low-cristobalite SiO2(101) (single-silanol coverage: 4.9 nm⁻²), band of the C-H stretch of CH bonded to two C and Ru (5 modes per cell) at the reacting site before the step O-Ru(C5H5)* + HCOOH → O-Ru(O2CH)* + CpH (earlier: RuCp2 binds at O-H and loses Cp as CpH), 1.6 nm² surface cell
functional: PBEsol
remark: such values missed their lab check in r2SCAN+rVV10
intensity-weighted centroid of the harmonic frequencies: 3128 cm-1